DFT results

DFT (r2SCAN) predicts that the (011) surface of NaNbO3 (Pmc21) has a surface energy of 0.85 J/m^2.
DFT (r2SCAN) predicts that ZnBeTe2 (I-42d) has a ρ_calc of 5.37 g/cm^3, a decomposition energy ΔEd (compound minus competing phases) of 7 meV/atom and an E_coh of 2.96 eV/atom.
r2SCAN+rVV10 gives Ge3Se4 (P212121) a K0 of 28 GPa.
DFT (r2SCAN) gives CdSb2O4 (P42/mbc) a V/N of 17.8 Å³ per atom.
DFT (PBEsol) gives C49 zirconium disilicide a shear modulus G of 103 GPa and a modulus of elasticity in tension of 246 GPa. When it is measured, the Young's modulus is 259.97 GPa.
DFT (r2SCAN) gives BaAu2Zn3 (C2/m) a V/N of 21.8 Å³ per atom.
DFT (r2SCAN) predicts that CaCu2O4 (I41/a) (face: (1 0 1)) has a (101) surface energy (lowest-energy termination) of 1.32 J/m^2.
DFT (r2SCAN) gives V2WCr (Immm) a shear modulus G of 58 GPa and a modulus of elasticity in tension of 161 GPa.